We ran detailed balance with unit sticking on RPBE//rev-vdW-DF2 on ZnCl2* on Ir(111) (remark: the same calculation in rev-vdW-DF2 missed its lab check on binding energies) and found that its log10 of the desorption rate constant in s⁻¹ (200 °C) is 10.4, its log10 of the desorption rate constant in s⁻¹ (300 °C) is 11.3 and its log10 of the desorption rate constant in s⁻¹ (400 °C) is 11.9.